{"formula": "B3 aluminum phosphide", "case": "+2.4% (110) biaxial strain, out-of-plane dimension fixed", "xc": "DFT-LDA", "strain energy [meV per atom]": 14.62, "mean in-plane stress σ_∥ (positive = tensile) [GPa]": 4.706}
{"formula": "cristobalite-type boron phosphate", "case": "-1% (001) biaxial strain", "expt.": "BPO4 (tetragonal, I-4): a = 4.34, c = 6.65 Å (grown by chemical transport), density 2.807 g/cm³ (X-ray density, hydrothermally grown)", "xc": "GGA-PBE", "lattice parameter a [Å]": 4.395, "lattice parameter c [Å]": 6.748, "crystallographic density D_x [g/cm3]": 2.695, "⟨d_NN⟩ [Å]": 1.484, "smallest first-neighbour distance of oxygen [Å]": 1.473, "longest O bond length in the first coordination shell [Å]": 1.542}